Simulation summary

r2SCAN on r2SCAN+rVV10 geometries run on clean Ru(0001) surface, surface Ru atom (bonded to 9 Ru, and to Cl of the adsorbate; level with the adsorbate-free surface's top heavy atom; one of 4 alike) beside intact adsorbed MoO2Cl2, adsorbate coverage of 0.99 per nm² (remark: partly dissociated, with a bond stretched by over 18%; at best metastable, as a reacted form is lower) finished: Bader charge of Ru (ground state) = 0.06 e, Bader charge of Ru (with the core hole, counting its charge) = -0.21 e
r2SCAN on r2SCAN+rVV10 geometries run on RuAl(110) (clean surface), surface Ru atom (bonded to 6 Al and 4 Ru, and to O of the adsorbate; 0.1 Å above the adsorbate-free surface's top heavy atom) beside intact adsorbed H2O, adsorbate coverage of 1.00 per nm² finished: Bader charge of Ru (ground state) = -1.56 e, Bader charge of Ru (with the core hole, counting its charge) = -1.40 e